- low-density a-InGaZnO₄ model with ρ = 4.75 g·cm⁻³, O atom (of a hydroxyl; neighbours Ga at 1.81 Å (which has 4 O), Zn at 1.96 Å (4 O); H at 1.034 Å; 1.03 Å from the defect) at interstitial H (charge +1; as a hydroxyl; nearest metals Ga at 2.2 Å, Zn at 2.3 Å, Zn at 2.4 Å, In at 3.1 Å and Ga at 3.1 Å): r²SCAN (remark: not checked against measurements; a learned potential made the glass; includes a lasting rearrangement of the glass; without the cell's charged background, about 0.2 eV higher per unit of positive charge; with the core hole its sign may differ) initial-state chemical shift of the O 1s binding energy from its mean in the defect-free film 0.73 eV, initial-state O 1s core-level binding energy shift relative to the same atom in the defect-free structure 1.02 eV